Computed values

Calculations on a two-dimensional crystal of Sb$_2$S$_3$ (antimony trisulfide) (uniaxial Δa/a$_0$ = -1.6%, with a the shortest lattice vector) with PBE+D4 yield an E$_{vac}$ − E$_{VBM}$ of 5.67 eV. With r2SCAN+D3(BJ), we obtain for a two-dimensional crystal of Ga$_5$InTe$_6$ (isotropic in-plane strain of +2.4%) an E$_{vac}$ − E$_{VBM}$ of 5.44 eV. With LDA+SOC, we obtain for a two-dimensional crystal of Se$_3$TeW$_2$ (isotropic in-plane strain of +2%) (remark: doubtful) an E$_{vac}$ − E$_{VBM}$ of 5.29 eV. With HSE06, we obtain for a two-dimensional crystal of HgBr$_2$ (mercuric bromide) an E$_{vac}$ − E$_{VBM}$ of 7.77 eV. Calculations on a two-dimensional crystal of TiS$_2$ (titanium disulfide) (fixed ZrS$_2$ cell) with HSE06 yield an E$_{vac}$ − E$_{VBM}$ of 6.94 eV. With PBE0@PBE, we obtain for a two-dimensional crystal of MoTe$_2$ (molybdenum ditelluride) an E$_{vac}$ − E$_{VBM}$ of 5.37 eV. Calculations on a sheet of BiSbSe2Te with GGA-PBEsol yield an E$_{vac}$ − E$_{VBM}$ of 5.71 eV. With revPBE, we obtain for a two-dimensional crystal of InCl (indium(I) chloride) an E$_{vac}$ − E$_{VBM}$ of 5.27 eV. Calculations on a two-dimensional crystal of BiSbSe$_3$ with HSE06@PBE yield an E$_{vac}$ − E$_{VBM}$ of 5.90 eV. With GGA-PBE, we obtain for a sheet of Pt2SSe3 (-1% biaxial strain in its plane) (remark: doubtful) an E$_{vac}$ − E$_{VBM}$ of 5.59 eV. With r²SCAN, we obtain for a sheet of HfS2 (-1.5% biaxial strain in its plane) an E$_{vac}$ − E$_{VBM}$ of 6.62 eV. With GGA-PBEsol, we obtain for a two-dimensional crystal of MoS$_3$SeW (remark: doubtful) an E$_{vac}$ − E$_{VBM}$ of 5.85 eV. With r²SCAN, we obtain for a two-dimensional crystal of Bi$_2$GeTe$_4$ (isotropic in-plane strain of +1%) (remark: doubtful) an E$_{vac}$ − E$_{VBM}$ of 4.84 eV. Calculations on a two-dimensional crystal of SeTeW (isotropic in-plane strain of +2.4%) with HSE06@PBE (remark: doubtful) yield an E$_{vac}$ − E$_{VBM}$ of 5.48 eV. With LDA, we obtain for a sheet of TiSSe (on the lattice of HfSSe) (remark: doubtful) an E$_{vac}$ − E$_{VBM}$ of 5.86 eV. With GGA-PBE, we obtain for a sheet of HfTiS2Se2 an E$_{vac}$ − E$_{VBM}$ of 5.50 eV. Calculations on a two-dimensional crystal of SSeSn (isotropic in-plane strain of +3%) with PBE+D3 (remark: doubtful) yield an E$_{vac}$ − E$_{VBM}$ of 6.41 eV. With HSE06, we obtain for a two-dimensional crystal of SnSe (tin selenide) (fixed GeSe cell) an E$_{vac}$ − E$_{VBM}$ of 4.41 eV. Calculations on a two-dimensional crystal of Mo$_2$SSe$_3$ (in-plane uniaxial ε = -1%, ⊥ shortest lattice translation) with GGA-PBEsol (remark: doubtful) yield an E$_{vac}$ − E$_{VBM}$ of 5.31 eV. With rev-vdW-DF2, we obtain for a sheet of GaS (-1.5% biaxial strain in its plane) an E$_{vac}$ − E$_{VBM}$ of 6.32 eV. Calculations on a two-dimensional crystal of SnO (tin monoxide) with GGA-PBE yield an E$_{vac}$ − E$_{VBM}$ of 5.39 eV. Calculations on a two-dimensional crystal of AsSbSe$_2$Te with PBE+D3(BJ) yield an E$_{vac}$ − E$_{VBM}$ of 5.31 eV. Calculations on a two-dimensional crystal of S$_2$Se$_4$Sn$_3$ with r²SCAN (remark: doubtful) yield an E$_{vac}$ − E$_{VBM}$ of 6.34 eV. Calculations on a sheet of VOBr with HSE06 (remark: doubtful: this k-mesh is coarse for a metal) yield an E$_{vac}$ − E$_{VBM}$ of 6.92 eV. With GGA-PBEsol, we obtain for a two-dimensional crystal of Bi$_4$GeSnTe$_8$ (uniaxial Δa/a$_0$ = +2%, with a the shortest lattice vector) an E$_{vac}$ − E$_{VBM}$ of 5.00 eV. Calculations on a two-dimensional crystal of CdO (cadmium oxide) (isotropic in-plane strain of -2.4%) with HSE06 yield an E$_{vac}$ − E$_{VBM}$ of 4.54 eV. With HSE06, we obtain for a two-dimensional crystal of GeSSe (remark: doubtful: the step to a band edge, which was taken from another method's bands, may not hold here) an E$_{vac}$ − E$_{VBM}$ of 6.34 eV. Calculations on a two-dimensional crystal of InS (indium monosulfide) with GGA-PBE yield an E$_{vac}$ − E$_{VBM}$ of 6.18 eV. With GGA-PBEsol, we obtain for a two-dimensional crystal of HfZrO$_4$ (HZO) (+2% in-plane uniaxial strain perpendicular to the shortest lattice vector, other dimensions fixed) an E$_{vac}$ − E$_{VBM}$ of 7.79 eV. With GGA-PBEsol, we obtain for a two-dimensional crystal of GeSe (germanium selenide) an E$_{vac}$ − E$_{VBM}$ of 4.28 eV. With r2SCAN+rVV10, we obtain for a two-dimensional crystal of GeMgO$_4$Sn$_2$ (uniaxial Δa/a$_0$ = +0.8%, with a the shortest lattice vector) (remark: doubtful) an E$_{vac}$ − E$_{VBM}$ of 4.82 eV. Calculations on a sheet of ScAlO3 with LAK (remark: doubtful) yield an E$_{vac}$ − E$_{VBM}$ of 8.15 eV.